Calculated properties

Within GFN1-xTB (tight binding), a sheet of W2MoS3Se3 is found to have a calculated band gap Eg of 1.9 eV.
Within HSE03, tetragonal TaRuSr₂O₆ [P4/mmm] is found to have a calculated band gap Eg of 0.0 eV.